* cubic SrTiO3 (space group Pm-3m), Ir on Ti's site: DFT-r2SCAN distance between Ir and its nearest neighbor O in the 0 charge state 1.97 Å, off-centre displacement of the Ir atom at charge 0 0.01 Å, distance between Ir and its nearest neighbor O in the -1 charge state 2.02 Å, off-centre displacement of the Ir atom at charge -1 0.00 Å
* wurtzite BeO (space group #186), iridium at the beryllium position: DD-RSH-CAM distance between Ir and its nearest neighbor O in the 0 charge state 2.03 Å, off-centre displacement of the Ir atom at charge 0 0.01 Å, distance between Ir and its nearest neighbor O in the -1 charge state 1.99 Å, off-centre displacement of the Ir atom at charge -1 0.29 Å, distance between Ir and its nearest neighbor O in the -2 charge state 1.96 Å, off-centre displacement of the Ir atom at charge -2 0.65 Å